With r²SCAN+rVV10, we obtain for the (001) face of HgCu2GeTe2Se2 [C2, #5] (terminated by a half-occupied layer of Hg, with Te beneath) an average surface stress (f_xx + f_yy)/2 (positive in tension) of 0.3 N/m.

With r²SCAN+rVV10, we obtain for the (10-11) face of Ca5As3 [P6_3/mcm, #193] (terminated by a half-occupied layer of Ca, with As beneath) an average surface stress (f_xx + f_yy)/2 (positive in tension) of 0.0 N/m.

With DFT (r2SCAN), we obtain for the (101) face of Sc2Ge3 [Immm, #71] (terminated by a half-occupied layer of Ge, with Sc beneath) an average surface stress (f_xx + f_yy)/2 (positive in tension) of 1.3 N/m.

Calculations on the (20-1) face of PdSr2Sb2 [C2/m, #12] (Sb-terminated, with Sr beneath) with r²SCAN+rVV10 yield an average surface stress (f_xx + f_yy)/2 (positive in tension) of 1.1 N/m.

Calculations on the (100) surface of Ca2GeB2O7 [P-421m] (ending in O over Ca) with DFT (r2SCAN) yield an average surface stress (f_xx + f_yy)/2 (positive in tension) of -0.8 N/m.

With r²SCAN+rVV10, we obtain for the (10-10) surface of RhTe6Br3 [R-3c] (ending in Br over Te, Te, Te and RhBr) an average surface stress (f_xx + f_yy)/2 (positive in tension) of 0.2 N/m.

With r²SCAN+U, we obtain for the (11-20) face of VGaInF6 [P312, #149] (F-terminated, with F, F and InGaV beneath) an average surface stress (f_xx + f_yy)/2 (positive in tension) of 0.1 N/m.

Calculations on the (001) face of PtCaSi [Pnma, #62] (Ca-terminated, with Pt beneath) with DFT (r2SCAN) yield an average surface stress (f_xx + f_yy)/2 (positive in tension) of 0.0 N/m.

Calculations on the (100) face of K2SrCu(NO2)6 (potassium strontium hexanitrocuprate(II)) [Fmmm, #69] (terminated by a half-occupied layer of K2O4, with N beneath) with DFT (r2SCAN) yield an average surface stress (f_xx + f_yy)/2 (positive in tension) of 0.1 N/m.

Calculations on the (001) face of S-phase Al2CuMg (terminated by a half-occupied layer of MgCu, with Al beneath) with DFT (r2SCAN) yield an average surface stress (f_xx + f_yy)/2 (positive in tension) of 1.4 N/m.

With DFT (r2SCAN), we obtain for the (0001) face of Ta4MnS8 [P6_3/mmc, #194] (terminated by a half-occupied layer of Mn, with 4 S beneath) an average surface stress (f_xx + f_yy)/2 (positive in tension) of -0.2 N/m.

Calculations on the (10-11) face of Co3Y [R-3m, #166] (terminated by a half-occupied layer of Y, with Co beneath) with DFT (r2SCAN) yield an average surface stress (f_xx + f_yy)/2 (positive in tension) of 2.6 N/m.

Calculations on the (110) face of V5Sb4 [I4/m, #87] (Sb-terminated, with V beneath) with DFT (r2SCAN) yield an average surface stress (f_xx + f_yy)/2 (positive in tension) of 0.5 N/m.

Calculations on the (112) face of Ag2GdSi2 [I4/mmm, #139] (Si-terminated, with GdAg2 beneath) with DFT (r2SCAN) yield an average surface stress (f_xx + f_yy)/2 (positive in tension) of 1.2 N/m.

With DFT (r2SCAN), we obtain for the (001) face of Co2MoB4 [Immm, #71] (Co-terminated, with B beneath) an average surface stress (f_xx + f_yy)/2 (positive in tension) of 3.6 N/m.

With DFT (r2SCAN), we obtain for the (10-1) face of Zr3Hf2ScN6 [C2/m, #12] (Zr3Hf2ScN6-terminated, with Zr3Hf2ScN6 beneath) an average surface stress (f_xx + f_yy)/2 (positive in tension) of 3.8 N/m.

Calculations on the (001) face of PdSrSb2 [Cmcm, #63] (PdSrSb2-terminated, with PdSrSb2 beneath) with r²SCAN+rVV10 yield an average surface stress (f_xx + f_yy)/2 (positive in tension) of 0.9 N/m.

With DFT (r2SCAN), we obtain for the (101) face of Mn3Ba2Sb2O2 [I4/mmm, #139] (terminated by a half-occupied layer of MnO, with Sb beneath) an average surface stress (f_xx + f_yy)/2 (positive in tension) of 0.3 N/m.

With DFT (r2SCAN), we obtain for the (111) face of AuBiOTe [P4/nmm, #129] (terminated by a half-occupied layer of Au, with Bi beneath) an average surface stress (f_xx + f_yy)/2 (positive in tension) of 0.5 N/m.

With DFT (r2SCAN), we obtain for the (11-20) face of VAg6F12 [R-3, #148] (Ag-terminated, with F and AgF beneath) an average surface stress (f_xx + f_yy)/2 (positive in tension) of -0.1 N/m.

With r²SCAN+rVV10, we obtain for the (110) face of P2S7 [P2_1/c, #14] (terminated by S (out of PS), with S, S, P (out of PS) and S beneath) an average surface stress (f_xx + f_yy)/2 (positive in tension) of 0.0 N/m.

With DFT (r2SCAN), we obtain for the (110) face of Heusler AlTiZr2 (AlTiZr2-terminated, with AlTiZr2 beneath) an average surface stress (f_xx + f_yy)/2 (positive in tension) of 1.4 N/m.

With DFT (r2SCAN), we obtain for the (010) surface of MnCo5Al6 [Cmmm] (ending in Co2Al2 over MnCoAl2) an average surface stress (f_xx + f_yy)/2 (positive in tension) of 2.3 N/m.

With DFT (r2SCAN), we obtain for the (100) face of Bi2Mg6PN [Fm-3m, #225] (terminated by a half-occupied layer of Bi, with Mg beneath) an average surface stress (f_xx + f_yy)/2 (positive in tension) of 0.1 N/m.

With DFT (r2SCAN), we obtain for the (20-1) face of Mo3W [C2/m, #12] (Mo-terminated, with Mo, W, Mo, Mo, Mo, Mo, W and W beneath) an average surface stress (f_xx + f_yy)/2 (positive in tension) of 2.5 N/m.

Calculations on the (110) face of RhLaSi [P2_13, #198] (La-terminated, with RhLaSi beneath) with DFT (r2SCAN) yield an average surface stress (f_xx + f_yy)/2 (positive in tension) of 1.0 N/m.

Calculations on the (100) face of Ga2Ca3As4 [Pnnm, #58] (terminated by a half-occupied layer of Ca, with Ga beneath) with DFT (r2SCAN) yield an average surface stress (f_xx + f_yy)/2 (positive in tension) of 0.4 N/m.

With DFT (r2SCAN), we obtain for the (100) face of Sn2Co2Th [P4/nmm, #129] (Sn2Co2Th-terminated, with Sn2Co2Th beneath) an average surface stress (f_xx + f_yy)/2 (positive in tension) of 1.6 N/m.

Calculations on the (001) face of ZrSc2N3 [Immm, #71] (terminated by a half-occupied layer of ZrN, with ScN beneath) with DFT (r2SCAN) yield an average surface stress (f_xx + f_yy)/2 (positive in tension) of 1.6 N/m.

With DFT (r2SCAN), we obtain for the (010) face of RhMg3La [P2_1/m, #11] (terminated by a half-occupied layer of Mg, with LaMgRh beneath) an average surface stress (f_xx + f_yy)/2 (positive in tension) of 0.8 N/m.

With DFT (r2SCAN), we obtain for the (001) face of Ir2Sm5 [C2/c, #15] (SmIr-terminated, with Sm beneath) an average surface stress (f_xx + f_yy)/2 (positive in tension) of 0.8 N/m.

With DFT (r2SCAN), we obtain for the (101) face of Co4Fe3Ge [P4/mmm, #123] (terminated by a half-occupied layer of FeGe, with 2 Co beneath) an average surface stress (f_xx + f_yy)/2 (positive in tension) of 2.4 N/m.